DFT results

Ti(N(CH3)2)2Cl2 adsorbed on Si-terminated C54-TiSi2(111) precovered with 5.1 I per nm², simulation cell of 1.36 nm² in the surface plane by RPBE//rev-vdW-DF2 (remark: the same calculation in rev-vdW-DF2 missed its lab check on clean surfaces) -> E$_{ads}$ (negative if bound) 0.78 eV
SiH2I2 adsorbed on Ni/Si-terminated NiSi(111) precovered with 2.6 PF3 per nm², 1.16 nm² cell by RPBE//rev-vdW-DF2 (remark: the same calculation in rev-vdW-DF2 missed its lab check on clean surfaces; it may split as it lands) -> E$_{ads}$ (negative if bound) 0.37 eV
RuCl2(CO)3 adsorbed on Ru/Si-terminated CsCl-type RuSi(110) precovered with 3.1 N(CH3)2 per nm², simulation cell of 0.97 nm² in the surface plane by optB88-vdW//rev-vdW-DF2 (remark: the same calculation in rev-vdW-DF2 missed its lab check on clean surfaces; the surface itself rearranges) -> E$_{ads}$ (negative if bound) -3.24 eV, ΔE$_{ads}$ relative to the clean surface (positive = weaker adsorption) -0.14 eV
Hf/N-terminated HfN(100) with adsorbed NO by rev-vdW-DF2 (remark: this method missed its lab check) -> E$_{ads}$ (negative if bound) -2.98 eV, formation energy E$_f$ with respect to gaseous NH$_3$, H$_2$O and H$_2$ 1.24 eV
Cl2 adsorbed on fluorinated monoclinic ZrO2(-111), with 18.0 F per nm², coverage 0.75 per nm², intact by ωB97M-V//r²SCAN+rVV10 (remark: not checked against measurements; the surface is metastable, as it has a lower form) -> adsorption energy E$_{ads}$ (negative = exothermic) -0.37 eV
I atom adsorbed on Ir(111) at a Cl precoverage of 7.8 nm⁻², simulation cell of 1.03 nm² in the surface plane by RPBE//rev-vdW-DF2 (remark: the same calculation in rev-vdW-DF2 missed its lab check on clean surfaces; the layer rearranges into a higher form than its reference, and a lower one may exist; the search may have missed a lower arrangement of the layer) -> E$_{ads}$ (negative if bound) -1.12 eV, ΔE$_{ads}$ relative to the clean surface (positive = weaker adsorption) 1.25 eV
PH3 adsorbed on bare IrO2(110), coverage 0.83 per nm², intact by RPBE (remark: the same calculation in r2SCAN+rVV10 missed its lab check; the thin slab distorts; at best metastable, as a reacted form is lower in r2SCAN+rVV10) -> adsorption energy E$_{ads}$ (negative = exothermic) -1.78 eV
Co(CH$_2$CHCH$_2$)(CO)$_3$ adsorbed on the mixed cobalt/silicon-terminated (100) face of CoSi already covered with 2.6 CH$_2$CHCH$_2$ species per square nanometer, simulation cell of 1.56 nm² in the surface plane by r²SCAN+rVV10//rev-vdW-DF2 (remark: the same calculation in rev-vdW-DF2 missed its lab check on clean surfaces; the slab's lower magnetic state isn't used) -> E$_{ads}$ (negative if bound) -1.93 eV
HI/Ru(0001) precovered with cod at a density of 1.3 nm⁻², 1.59 nm² cell, cod: 1,5-cyclooctadiene by optB88-vdW//rev-vdW-DF2 (remark: the same calculation in rev-vdW-DF2 missed its lab check on clean surfaces) -> E$_{ads}$ (negative if bound) -0.72 eV
cyclo[CH$_2$CH$_2$CH$_2$CHCH] on the Al-terminated D0₂₃-ZrAl$_3$ (110) facet by RPBE//rev-vdW-DF2 (remark: the same calculation in rev-vdW-DF2 missed its lab check) -> E$_{ads}$ (negative if bound) -0.20 eV, formation energy relative to CH$_4$(g) and H$_2$(g) 5.17 eV
Ti(NMe2)4 adsorbed on GaN(0001), with NH2 on three in four of the top Ga atoms and NH3 on the rest, molecular adsorbate, areal density 0.95 nm⁻² by RPBE-D3//r²SCAN+rVV10 (remark: not checked against measurements; the slab has an unscreened polarization field) -> adsorption energy E$_{ads}$ (negative = exothermic) -0.68 eV
Hf(NMe2)4 adsorbed on bare rutile GeO2(110), molecular adsorbate, areal density 0.93 nm⁻² by rev-vdW-DF2//r²SCAN+rVV10 (remark: not checked against measurements; depends on the slab's thickness; at best metastable, as a reacted form is lower in r2SCAN+rVV10) -> adsorption energy E$_{ads}$ (negative = exothermic) -2.05 eV
NH2 adsorbed on fluorinated α-Al2O3(1-102), with 8.2 terminal F and 8.2 bridging F per nm², coverage 0.82 per nm², intact by rev-vdW-DF2//r²SCAN+rVV10 (remark: not checked against measurements; the surface is metastable, as it has a lower form; a bond of the surface opens) -> adsorption energy E$_{ads}$ (negative = exothermic) -1.94 eV
AlH2(EtCp) adsorbed on Al/Ru-terminated RuAl(110) by RPBE//rev-vdW-DF2 (remark: the same calculation in rev-vdW-DF2 missed its lab check; an adsorbate's ring lies on the surface, and has nearly left its metal) -> E$_{ads}$ (negative if bound) -2.45 eV, formation energy relative to Al(s), CH$_4$(g) and H$_2$(g) 6.20 eV
Al(CH$_3$)$_3$_ad on the mixed Al–Rh termination of RhAl(110) already covered by Rh adatoms at an areal density of 15.8 nm⁻², simulation cell of 1.01 nm² in the surface plane by r²SCAN+rVV10//rev-vdW-DF2 (remark: the same calculation in rev-vdW-DF2 missed its lab check on clean surfaces; a bond is so stretched that an adsorbate may be little more than its pieces; an adsorbed state may be short-lived; it may split as it lands) -> E$_{ads}$ (negative if bound) -2.83 eV, ΔE$_{ads}$ relative to the clean surface (positive = weaker adsorption) -1.16 eV
RhCl3* on Si-terminated RhSi(011) (MnP prototype, b < a < c) at a preadsorbed I coverage of 8.2 nm⁻², lateral cell area: 1.58 nm² by rev-vdW-DF2 (remark: this method missed its lab check on clean surfaces; the layer rearranges into a higher form than its reference, and a lower one may exist) -> E$_{ads}$ (negative if bound) -2.78 eV
OH on α-quartz SiO$_2$(0001) with a surface F density of 9.7 nm⁻², molecular adsorbate, areal density 0.70 nm⁻² by r²SCAN+rVV10 (remark: not checked against measurements) -> adsorption energy E$_{ads}$ (negative = exothermic) -0.29 eV
ZrCl4 adsorbed on bare amorphous HfO2, coverage 0.84 per nm², intact by HSE06-D3//r²SCAN+rVV10 (remark: not checked against measurements; partly dissociated, with a bond stretched by over 18%; one small patch, and a learned potential made the glass; at best metastable, as a reacted form is lower in r2SCAN+rVV10) -> adsorption energy E$_{ads}$ (negative = exothermic) -4.00 eV
CH$_3$CHCH$_2$ adsorbed on Si-terminated PtSi(011) (axes b < a < c) precovered with 15.8 Si per nm², simulation cell of 1.58 nm² in the surface plane by rev-vdW-DF2 (remark: this method missed its lab check on clean surfaces; the surface itself rearranges; the search may have missed a lower arrangement of the layer) -> E$_{ads}$ (negative if bound) -1.81 eV, ΔE$_{ads}$ relative to the clean surface (positive = weaker adsorption) -0.09 eV
Si$_2$Cl$_6$* on Si-terminated CoSi$_2$(111) precovered with 16.1 Si*/nm², simulation cell of 1.12 nm² in the surface plane by rev-vdW-DF2 (remark: this method missed its lab check on clean surfaces) -> E$_{ads}$ (negative if bound) -0.48 eV, ΔE$_{ads}$ relative to the clean surface (positive = weaker adsorption) 0.02 eV
SiH3CH3 adsorbed on Si-terminated tetragonal MoSi2(112) precovered with 6.5 CH3 per nm², 1.24 nm² cell by r²SCAN+rVV10//rev-vdW-DF2 (remark: the same calculation in rev-vdW-DF2 missed its lab check on clean surfaces; the surface itself rearranges; the layer rearranges into a lower form than its reference; may include a further rebuilding of the surface) -> E$_{ads}$ (negative if bound) -0.24 eV, ΔE$_{ads}$ relative to the clean surface (positive = weaker adsorption) 0.08 eV
SiH3(NMe2) adsorbed on bare zinc-blende ZnS(110), molecular adsorbate, areal density 0.82 nm⁻² by ωB97M-V//r²SCAN+rVV10 (remark: the same calculation in r2SCAN+rVV10 missed its lab check) -> adsorption energy E$_{ads}$ (negative = exothermic) -1.08 eV
TiBr$_4$ on the Al-terminated (110) surface of Al$_3$Ti precovered with 17.1 H/nm², simulation cell of 1.4 nm² in the surface plane by optB88-vdW//rev-vdW-DF2 (remark: the same calculation in rev-vdW-DF2 missed its lab check on clean surfaces; the search may have missed a lower arrangement of the layer) -> E$_{ads}$ (negative if bound) -1.45 eV
NF$_3$ on a fluorinated rutile SnO$_2$(110) slab with 4.7 terminal and 4.7 bridging F per square nanometre, molecular adsorbate, areal density 0.78 nm⁻² by r²SCAN+rVV10 (remark: not checked against measurements; depends on the slab's thickness) -> adsorption energy E$_{ads}$ (negative = exothermic) -0.26 eV